IrPd (space group P4/mmm) by PW91 (remark: doubtful: it includes the strain energy of another functional's geometry) => energy of mixing from Pd and Ir in the Fm-3m structure 179.0 meV/atom